Computed values

Crystal & Symmetry & Method & Result \\
\hline
NiScF5 & C2/c & r2SCAN+U & Vzz at the Ni nucleus 3.55 ×10²¹ V/m²; EFG asymmetry (Ni) 0.52; abs(CQ) for Ni 13.9 MHz; highest Ni NQR frequency 7.25 MHz; Vzz at the Sc nucleus -5.58 ×10²¹ V/m²; EFG asymmetry (Sc) 0.63 \\
NaCa3PtO6 & R-3c & r2SCAN & Vzz at the Na nucleus -1.21 ×10²¹ V/m²; EFG asymmetry (Na) 0.00; abs(CQ) for Na 3.05 MHz; highest Na NQR frequency 1.53 MHz; Vzz at the Ca nucleus -2.37 ×10²¹ V/m²; EFG asymmetry (Ca) 0.41 \\
Cs₂Bi₂PaTe₆ & No. 12 & r2SCAN+rVV10 & Vzz at the Cs nucleus -8.15 ×10²¹ V/m²; EFG asymmetry (Cs) 0.11; abs(CQ) for Cs 0.676 MHz; highest Cs NQR frequency 0.145 MHz; Vzz at the Bi nucleus -6.37 ×10²¹ V/m²; EFG asymmetry (Bi) 0.39 \\
Sr₃TbRhO₆ & No. 167 & r2SCAN & Vzz at the Sr nucleus 4.47 ×10²¹ V/m²; EFG asymmetry (Sr) 0.59; abs(CQ) for Sr 33.0 MHz; highest Sr NQR frequency 5.34 MHz; Vzz at the Rh nucleus 3.15 ×10²¹ V/m²; EFG asymmetry (Rh) 0.00 \\